With the learned potential PET-MAD, at its own relaxed structure and not DFT's, we obtain for BaSrCu₂S₃ in P2₁ a MLIP-relaxed volume of 22.69 Å³/atom, a MLFF-predicted E_form after MLFF relaxation of -1.440 eV per atom and a formation energy with respect to competing phases, with relaxations and energies from the same ML interatomic potential of 83 meV/atom.
With the learned potential PET-OMATPES, at its own relaxed structure and not DFT's, we obtain for Fe2Al5 in R-3m a MLIP-relaxed volume of 13.48 Å³/atom, a MLFF-predicted E_form after MLFF relaxation of -0.158 eV per atom and a formation energy with respect to competing phases, with relaxations and energies from the same ML interatomic potential of 86 meV/atom. In experiments on Fe2Al5 (Cmcm), the formation enthalpy is -178 kJ/mol (298 K, reaction of elemental powders, possibly incomplete, DSC reaction synthesis).
With the learned potential PET-MAD, at its own relaxed structure and not DFT's, we obtain for Ga₂Se (digallium selenide) in P1̄ a MLIP-relaxed volume of 23.68 Å³/atom, a MLFF-predicted E_form after MLFF relaxation of -0.420 eV per atom and a formation energy with respect to competing phases, with relaxations and energies from the same ML interatomic potential of 44 meV/atom.
With the learned potential PET-OMATPES, at its own relaxed structure and not DFT's, we obtain for La₂GeVN₅ in Ima2 a MLIP-relaxed volume of 13.64 Å³/atom, a MLFF-predicted E_form after MLFF relaxation of -1.113 eV per atom and a formation energy with respect to competing phases, with relaxations and energies from the same ML interatomic potential of 74 meV/atom.
With the learned potential PET-OMATPES, at its own relaxed structure and not DFT's, we obtain for VMoCoSi in F4̄3m a MLIP-relaxed volume of 12.58 Å³/atom, a MLFF-predicted E_form after MLFF relaxation of -0.264 eV per atom and a formation energy with respect to competing phases, with relaxations and energies from the same ML interatomic potential of 199 meV/atom.
Calculations on SrV4O8 in P-1 with the learned potential PET-OMATPES, at its own relaxed structure and not DFT's yield a MLIP-relaxed volume of 12.44 Å³/atom, a MLFF-predicted E_form after MLFF relaxation of -2.711 eV per atom and a formation energy with respect to competing phases, with relaxations and energies from the same ML interatomic potential of 65 meV/atom.
With the learned potential PET-MAD, at its own relaxed structure and not DFT's, we obtain for Sc₂Si₃ in P6/mmm a MLIP-relaxed volume of 17.92 Å³/atom, a MLFF-predicted E_form after MLFF relaxation of -0.606 eV per atom and a formation energy with respect to competing phases, with relaxations and energies from the same ML interatomic potential of 93 meV/atom.
With the learned potential PET-OMATPES, at its own relaxed structure and not DFT's, we obtain for CuTaWO7 in P-1 a MLIP-relaxed volume of 11.17 Å³/atom, a MLFF-predicted E_form after MLFF relaxation of -2.060 eV per atom and a formation energy with respect to competing phases, with relaxations and energies from the same ML interatomic potential of 69 meV/atom.